Computed values

According to MACE-MPA-0 (machine-learned potential), ScHfZnIn (space group P4mm) has a cell volume per atom of 20.2 A^3/atom.